DFT results

- H-covered 2×2 GaP(001) surface, reaction Al(CH3)3(g) + H* → Al(CH3)2* + CH4(g) (exchange with a surface group; the molecule's C atom bonds to the surface group's H atom, and the rest of the molecule stays on the surface) at a surface P atom, one H adsorbed on each dimer, 1.18 nm² slab cell: rev-vdW-DF2//r2SCAN+rVV10 (remark: not checked against measurements) reactant adsorption energy (negative if bound) -0.92 eV, reaction energy after desorption of the gaseous product, relative to the separated reactants -0.87 eV, E_rxn with the gaseous product still adsorbed, relative to the separated reactants -1.06 eV, desorption energy of the gas-phase product 0.18 eV
- clean Si(001)-(2×1) surface, εxx = εyy = +1.5%, reaction Ge2H6(g) → GeH3* + GeH3* (dissociative adsorption; the two halves go to facing atoms of two dimer rows) at whichever two nearby dimer atoms give the lowest path (bare Si and bare Si), 2.44 nm² surface cell: RPBE//r2SCAN+rVV10 (remark: not checked against measurements) reactant adsorption energy (negative if bound) 0.13 eV, energy of the product at the best site found, relative to the separated reactants -1.82 eV
- amorphous SiO2 terminated with free OH groups at 1.4 per nm², etch step (*O)3SiF + HF(g) → (*O)2SiF2 + *OH (HF breaking the Si-O back bond, with a neighbouring group of the surface as the proton's relay), Si center, neighbors before reaction F (1.58 Å), O (1.62 Å), O (1.64 Å) and O (1.66 Å), scission of the 1.62 Å bond, 1.45 nm² cell: RPBE//r2SCAN+rVV10 (remark: not checked against measurements; one patch of a glass that a learned potential made; one site of one small amorphous model; the surface is metastable, as it has a lower form) E_ads of the reactant (negative if bound) -0.10 eV, ΔE_rxn from isolated reactants to product -0.47 eV
- TiN(111), with a full layer of NH in the places of the next N, etch step *NH + HBr(g) → Br (held as an anion, near the surface but with no covalent bond to it) + *NH-H (HBr splitting its H-Br bond), 0.93 nm² surface cell: rev-vdW-DF2//r2SCAN+rVV10 (remark: not checked against measurements) reactant adsorption energy before reaction (negative means binding) -0.32 eV, reaction energy referenced to the separated reactants -0.89 eV
- clean Cu(100), reaction SiMe3(NMe2) → SiMe3* + NMe2* (dissociative adsorption), 1.01 nm² surface cell: RPBE//r2SCAN+rVV10 (remark: not checked against measurements) reactant adsorption energy (negative if bound) 0.67 eV, energy of reaction, from isolated reactants to product 1.35 eV
- fluorinated monoclinic HfO2(-111), with 18.3 F per nm², ligand transfer F* + HI → I* + HF, which hands I to a top Hf atom (originally bonded to 5 F and 3 O), 1.31 nm² cell: rev-vdW-DF2//r2SCAN+rVV10 (remark: not checked against measurements; the starting site has a lower form; the surface is metastable, as it has a lower form) reactant adsorption energy before reaction (negative means binding) -0.27 eV, ΔEr from isolated reactants to desorbed products 0.65 eV, energy change from the separated reactants to the products as adsorbed, desorption not included 0.42 eV, desorption energy of the volatile product 0.22 eV
- clean Si(001)-2×1, reaction PH3(g) → PH2* + H* (dissociative adsorption; PH2 goes to the Si atom and H to the Ge atom) at neighbouring atoms of two dimers in one row (bare Si and bare Ge), 2.36 nm² cell: rev-vdW-DF2//r2SCAN+rVV10 (remark: not checked against measurements) reactant adsorption energy (negative if bound) -1.10 eV
- hydroxylated (001) surface of anatase TiO2, bearing 4.7 terminal OH groups per square nanometre, reaction O-H* + Ti(OiPr)4 → O-Ti(OiPr)3* + iPrOH (first ligand exchange), 1.28 nm² surface cell: rev-vdW-DF2//r2SCAN+rVV10 (remark: not checked against measurements) reactant adsorption energy (negative if bound) -1.41 eV, reaction energy after desorption of the gaseous product, relative to the separated reactants -0.50 eV, ΔE_rxn from the separated reactants to the separated products, at the most favourable site found -1.05 eV, E_rxn with the gaseous product still adsorbed, relative to the separated reactants -1.25 eV, desorption energy of the gas-phase product 0.75 eV
- β-Ga2O3(010), hydroxylated, terminal OH 5.8 nm⁻², bridging OH 5.8 nm⁻², reaction O-GaMe2* + O3 → O-GaMe(OOOMe)* (oxidant's insertion; following O-H* + GaMe3 → O-GaMe2* + CH4; the grafted Ga is bonded to one O and one OH of the surface), 1.37 nm² surface cell: rev-vdW-DF2//r2SCAN+rVV10 (remark: not checked against measurements; an electron probably moves on adsorption; the surface has already gained unpaired spins) reactant adsorption energy (negative if bound) -0.30 eV
- H-covered Ge(100)-(2×1) at 1 ML (one H per dimer atom), reaction Ge-H* + BCl3 → Ge-BCl2* + HCl (ligand exchange on a hydrogen-ended surface), 1.28 nm² surface cell: rev-vdW-DF2//r2SCAN+rVV10 (remark: not checked against measurements) reactant adsorption energy (negative if bound) -0.29 eV, reaction energy after desorption of the gaseous product, relative to the separated reactants 0.47 eV, E_rxn with the gaseous product still adsorbed, relative to the separated reactants 0.30 eV, desorption energy of the gas-phase product 0.17 eV
- surface-fluorinated α-Al2O3(0001), 15.3 F nm⁻², ligand transfer F* + BBr3 → Br* + BFBr2, which hands Br to a top Al atom (originally bonded to 3 O and 3 F), 1.37 nm² surface cell: r2SCAN+rVV10 (remark: not checked against measurements) reactant adsorption energy before reaction (negative means binding) -0.33 eV, reaction energy with the surface in its lowest-energy configuration found, separated reactants to separated products 0.75 eV
- clean (111) face of In2O3 in the bixbyite structure, etch step CF4(g) → CF3 (on 1 O) + F (on 2 In) (CF4 breaking its C-F bond), 1.78 nm² surface cell: RPBE//r2SCAN+rVV10 (remark: not checked against measurements) E_ads of the reactant (negative if bound) 0.16 eV, ΔE_rxn from isolated reactants to product -1.33 eV
- GaAs(001)-β2(2×4), clean, reaction Ga(C2H5)3(g) → Ga(C2H5)2* + C2H5* (dissociative adsorption; Ga(C2H5)2 goes to the As atom and C2H5 to the Ga atom) at a threefold atom at the trench's edge and the dimer atom that it bears (bare Ga and bare As), 2.55 nm² surface cell: r2SCAN+rVV10 (remark: not checked against measurements) reactant adsorption energy (negative if bound) -1.14 eV, energy of reaction, from isolated reactants to product -1.71 eV
- NH2/NH-terminated β-Si3N4(10-10) (4.5 NH2/nm², 4.5 NH/nm²), etch step (*N)3Si(NH2) + HF(g) → (*N)3SiF + NH3(g) (HF replacing NH2), 1.32 nm² surface cell: HSE06-D3(BJ)//r2SCAN+rVV10 (remark: not checked against measurements) E_ads of the reactant (negative if bound) -0.81 eV, relative energy of the separated products (separated reactants = 0) -0.90 eV, overall reaction energy at the best site identified (reactants and products both separated) -1.01 eV, energy of reaction from infinitely separated reactants to surface-bound products prior to desorption -1.33 eV, desorption energy E_des of the volatile product 0.43 eV
- adsorbate-free Si0.25Ge0.75(001)-(2×1), reaction SiH3CH3(g) → SiH2CH3* + H* (dissociative adsorption) at the two atoms of one dimer (bare Si and bare Si), 2.51 nm² surface cell: RPBE//r2SCAN+rVV10 (remark: not checked against measurements; one random arrangement of the alloy) reactant adsorption energy (negative if bound) 0.17 eV, energy of reaction, from isolated reactants to product -1.55 eV
- strained Si0.75Ge0.25(001)-(2×1):H, lattice-matched in plane to Si (strain −1.0%), reaction PH3(g) + H* → PH2* + H2(g) (exchange with a surface group; the two bonds swap partners) at a surface Si atom, 2.36 nm² surface cell: RPBE//r2SCAN+rVV10 (remark: not checked against measurements; one random arrangement of the alloy) reactant adsorption energy (negative if bound) 0.21 eV, reaction energy after desorption of the gaseous product, relative to the separated reactants -0.07 eV, E_rxn with the gaseous product still adsorbed, relative to the separated reactants -0.07 eV, desorption energy of the gas-phase product 0.00 eV
- α-AlF3(01-12) with an added AlF3 monomer, ligand transfer F* + SiBr4 → Br* + SiFBr3, which hands Br to the added Al atom (originally bonded to 5 F), 1.92 nm² surface cell: RPBE//r2SCAN+rVV10 (remark: not checked against measurements) reactant adsorption energy before reaction (negative means binding) 0.33 eV, energy change from the separated reactants to the products as adsorbed, desorption not included 0.50 eV, reaction energy with the surface in its lowest-energy configuration found, separated reactants to separated products -0.12 eV
- H-covered AlN(0001)-2×2 with N adatoms, reaction AlCl3(g) + H* → AlCl2* + HCl(g) (exchange with a surface group; the molecule's Cl atom bonds to the surface group's H atom, and the rest of the molecule stays on the surface) at a surface N adatom, 1.00 nm² cell: rev-vdW-DF2//r2SCAN+rVV10 (remark: not checked against measurements) reactant adsorption energy (negative if bound) -1.78 eV, reaction energy after desorption of the gaseous product, relative to the separated reactants 0.11 eV
- H-covered Si(001)-2×1, with one C atom just under the site, reaction GeH4(g) + H* → GeH3* + H2(g) (exchange with a surface group; the molecule's Ge atom gives one of its own H atoms to the leaving group, and takes the surface's) at a surface Si atom, 2.36 nm² surface cell: ωB97M-V//r2SCAN+rVV10 (remark: not checked against measurements) reactant adsorption energy (negative if bound) -0.29 eV, reaction energy after desorption of the gaseous product, relative to the separated reactants -0.23 eV, E_rxn with the gaseous product still adsorbed, relative to the separated reactants -0.28 eV, desorption energy of the gas-phase product 0.06 eV
- hydroxylated wurtzite ZnO(0001), with 5.6 bridging OH per nm², reaction O-H* + Hf(NMe2)4 → O-Hf(NMe2)3* + HNMe2 (first ligand exchange), 1.08 nm² cell: r2SCAN+rVV10 (remark: not checked against measurements; the polar slab has an unscreened field) reactant adsorption energy (negative if bound) -2.93 eV, reaction energy after desorption of the gaseous product, relative to the separated reactants -3.06 eV, E_rxn with the gaseous product still adsorbed, relative to the separated reactants -3.46 eV, desorption energy of the gas-phase product 0.41 eV